| compound | symmetry | theory | remark | formation energy per atom [eV per atom] |
|---|---|---|---|---|
| Ca5Ir3S6O6 | P-62m | optB88-vdW | doubtful: it includes the strain energy of another functional's geometry | -1.50 |
| Cs2RbCrF6 | Fm-3m | HSE06 | - | -3.03 |
| CdHgZn3S5 | Pm | PBEsol | - | -0.61 |
| BaAg2SnS2Se2 | C2, #5 | PBEsol | - | -0.75 |
| Zr2Sn | Pnma, #62 | WC | doubtful: it includes the strain energy of another functional's geometry | -0.55 |
| Ba3CaMg4P4H4 | I4mm, #107 | AM05 | doubtful: it includes the strain energy of another functional's geometry | -0.82 |
| Ba2LaRuS6 | Fm-3m, #225 | r²SCAN | not the ground state | -1.57 |
| HfZr2AlN | Cmcm | r²SCAN | - | -1.08 |